When gaseous WPhF5 (name: pentafluoro(phenyl)tungsten) is calculated with ωB97M-V//ωB97X-D3(BJ), the C 2p share of the orbital emptied by vertical ionization is 97 % and the root-mean-square radius of the orbital emptied by vertical ionization is 1.8 Å. We ran ωB97M-V//ωB97X-D3(BJ) on gaseous RhCp(py) (name: (cyclopentadienyl)(pyridine)rhodium) and found that its C 2p share of the orbital emptied by vertical ionization is 60 %, its Rh 4d share of the orbital emptied by vertical ionization is 24 %, its N 2p share of the orbital emptied by vertical ionization is 11 % and its root-mean-square radius of the orbital emptied by vertical ionization is 2.2 Å. When gaseous ZnEt2(thf) (name: diethyl(tetrahydrofuran)zinc) is calculated with ωB97M-V//ωB97X-D3(BJ), the C 2p share of the orbital emptied by vertical ionization is 79 %, the H 1s share of the orbital emptied by vertical ionization is 10 %, the C 2s share of the orbital emptied by vertical ionization is 6 %, the share of the orbital emptied by vertical ionization that lies outside the free atoms' occupied shells is 5 % and the root-mean-square radius of the orbital emptied by vertical ionization is 2.3 Å. When gaseous InMe3(PH3) (name: trimethyl(phosphine)indium) is calculated with ωB97M-V//ωB97X-D3(BJ), the C 2p share of the orbital emptied by vertical ionization is 76 %, the In 5p share of the orbital emptied by vertical ionization is 11 %, the H 1s share of the orbital emptied by vertical ionization is 6 %, the C 2s share of the orbital emptied by vertical ionization is 4 % and the root-mean-square radius of the orbital emptied by vertical ionization is 2.1 Å. We ran ωB97M-V//ωB97X-D3(BJ) on gaseous CH2NHMe (name: methylaminomethyl radical) and found that its C 2p share of the orbital emptied by vertical ionization is 65 %, its N 2p share of the orbital emptied by vertical ionization is 27 % and its root-mean-square radius of the orbital emptied by vertical ionization is 1.5 Å. We ran ωB97M-V//ωB97X-D3(BJ) on gaseous LaMe2(OH) (name: hydroxodimethyllanthanum) and found that its C 2p share of the orbital emptied by vertical ionization is 70 %, its La 5d share of the orbital emptied by vertical ionization is 14 %, its C 2s share of the orbital emptied by vertical ionization is 5 % and its root-mean-square radius of the orbital emptied by vertical ionization is 2.2 Å. When gaseous ZnEt2 (name: diethylzinc (DEZ)) is calculated with ωB97M-V//ωB97X-D3(BJ), the C 2p share of the orbital emptied by vertical ionization is 80 %, the H 1s share of the orbital emptied by vertical ionization is 11 %, the C 2s share of the orbital emptied by vertical ionization is 5 %, the share of the orbital emptied by vertical ionization that lies outside the free atoms' occupied shells is 4 % and the root-mean-square radius of the orbital emptied by vertical ionization is 2.3 Å. When gaseous Ni(allyl) (name: (allyl)nickel) is calculated with ωB97M-V//ωB97X-D3(BJ) (remark: spin-contaminated), the C 2p share of the orbital emptied by vertical ionization is 76 %, the Ni 3d share of the orbital emptied by vertical ionization is 17 %, the share of the orbital emptied by vertical ionization that lies outside the free atoms' occupied shells is 5 % and the root-mean-square radius of the orbital emptied by vertical ionization is 1.8 Å. We ran ωB97M-V//ωB97X-D3(BJ) on gaseous AuMe(PH3) (name: methyl(phosphine)gold) and found that its C 2p share of the orbital emptied by vertical ionization is 52 %, its Au 6s share of the orbital emptied by vertical ionization is 28 %, its Au 5d share of the orbital emptied by vertical ionization is 11 % and its root-mean-square radius of the orbital emptied by vertical ionization is 1.7 Å. We ran ωB97M-V//ωB97X-D3(BJ) on gaseous CH2CN (name: cyanomethyl radical) and found that its C 2p share of the orbital emptied by vertical ionization is 68 %, its N 2p share of the orbital emptied by vertical ionization is 31 % and its root-mean-square radius of the orbital emptied by vertical ionization is 1.6 Å. We ran ωB97M-V//ωB97X-D3(BJ) on gaseous SnMe3(tBu) (name: (tert-butyl)trimethyltin) and found that its C 2p share of the orbital emptied by vertical ionization is 59 %, its Sn 5p share of the orbital emptied by vertical ionization is 18 %, its H 1s share of the orbital emptied by vertical ionization is 18 % and its root-mean-square radius of the orbital emptied by vertical ionization is 2.1 Å. When gaseous GeMe3(CH2tBu) (name: trimethyl(neopentyl)germane) is calculated with ωB97M-V//ωB97X-D3(BJ), the C 2p share of the orbital emptied by vertical ionization is 69 %, the Ge 4p share of the orbital emptied by vertical ionization is 17 %, the H 1s share of the orbital emptied by vertical ionization is 10 % and the root-mean-square radius of the orbital emptied by vertical ionization is 2.1 Å.